Task: estimate the r²SCAN result for AuNb2 (100) [#129] (10.1 Å thick).
Answer: work function Φ 3.75 eV

Task: estimate the GGA-PBEsol result for Zn2ZrSc (110) [#225] (4.7 Å thick) (remark: doubtful).
Answer: density of electronic states g(E) within roughly 0.2 eV on either side of the Fermi level 1.468 states/eV per atom